Calculated properties

crystal	symmetry	case	functional	remark	result	measured
thortveitite-type In$_{2}$Ge$_{2}$O$_{7}$	-	-	PBE	-	calculated smallest direct gap 1.975 eV	band gap = 4.43 eV
CoNi2Si6	P-3m1	(11-20) surface, 5.7 Å film	PBE	-	E$_{vac}$ − E$_{F}$ 4.95 eV	-
C49-TiSi$_{2}$	-	neutral silicon-site vacancy (8-fold site), 30-atom simulation cell	LDA	-	density of states N(E) averaged over approximately E$_{F}$ ± 0.4 eV 0.328 states/eV per atom	-
2H-GaP	-	(11$\bar{2}$0) surface, t$_{film}$ = 7.7 Å	LDA	-	CBM depth below vacuum 4.10 eV	GaP (cubic, F-43m): electron affinity = 4 eV
tetragonal K$_{2}$PdCl$_{4}$ (potassium palladium chloride)	P4/mmm, no. 123	neutral potassium-site vacancy, 28-atom simulation cell	TPSS	-	total magnetic moment per cell 0.998 Bohr magnetons; max. atomic spin moment m$_{s}$ 0.137 Bohr magnetons	-
cubic double perovskite Ba$_{2}$ZnWO$_{6}$	-	neutral barium-site vacancy, supercell size: 40 atoms, reference: pure elements	PBEsol	-	defect formation energy 9.17 eV	-
monoclinic Ti$_{3}$GeO$_{8}$	Cm, no. 8	neutral oxygen-site vacancy (site 6 of 8), 36-atom simulation cell	LAK	-	calculated largest spacing between adjacent energy levels near the Fermi level 3.406 eV; calculated E$_{LUMO}$ − E$_{HOMO}$ 0.000 eV	-
tetragonal ZrTiO$_{4}$ (zirconium titanium oxide)	I$\bar{4}$m2, no. 119	-	MACE-MPA-0 (machine-learned potential)	-	volume per atom 13.4 Å³/atom	-
hexagonal MoNbS$_{2}$Se$_{2}$	P$\bar{6}$m2, no. 187	neutral molybdenum-site vacancy, 24-atom simulation cell	GFN1-xTB (tight binding)	-	density of states N(E) averaged over approximately E$_{F}$ ± 0.4 eV 0.866 states/eV per atom	-
tetragonal HfTiO$_{4}$ (hafnium titanium oxide)	I4$_{1}$md, no. 109	(110) surface, t$_{film}$ = 7.1 Å	PBE	-	CBM depth below vacuum 5.04 eV	-
YLiSi	P-62m	-	PBEsol	doubtful	density of states N(E) averaged over approximately E$_{F}$ ± 0.2 eV 0.106 states/eV per atom	-
monoclinic PtPd$_{3}$Ge$_{2}$Si$_{2}$	Pm, no. 6	lead atom occupying a germanium lattice site (site 1 of 2), 12.5% Pb doping	LDA	-	cell parameter a 5.654 Å; unit-cell edge length b 3.551 Å; unit-cell parameter c 6.120 Å; average distance from the dopant site to its 8 nearest neighbors 2.755 Å; per-atom volume change ΔV/V$_{0}$ 2.127 %	-
triclinic H$_{5}$P$_{3}$O$_{10}$	P$\bar{1}$, no. 2	-	r²SCAN+D3(BJ)	-	calculated density 2.676 g/cm³; average nearest-neighbour interatomic distance 1.239 Å; cell parameter a 4.394 Å; unit-cell edge length b 5.507 Å; unit-cell parameter c 6.882 Å; mean interatomic distance between phosphorus and its 4 nearest neighbouring atoms 1.582 Å	-
fcc Cu	-	-	EAM (force field)	-	Hill shear modulus 47.95 GPa; Hill Young's modulus E$_{H}$ 128.9 GPa; C11 170.0 GPa; C12 121.8 GPa; C44 75.80 GPa; ν (Hill average) 0.344	shear modulus = 48 GPa (polycrystal, 293 K), Young's modulus = 124 GPa (fcc), C11 = 168.4 GPa (single crystal, 300 K, adiabatic), C12 = 121 GPa (single crystal, 300 K), C44 = 75.5 GPa (fcc, single crystal, 298 K), Poisson's ratio = 0.35 (fcc)
monoclinic CdHg$_{2}$Zn$_{3}$Se$_{6}$ (cadmium mercury zinc selenide)	Cm, no. 8	(010) surface, t$_{film}$ = 12.7 Å	Stillinger-Weber (force field)	-	γ$_{surf}$ 0.69 J m-2	-
monoclinic In$_{2}$ScGaAl$_{2}$N$_{6}$	Cm, no. 8	-	PET-OMat-S+D3(BJ) (machine-learned potential)	-	bulk modulus K 156 GPa	-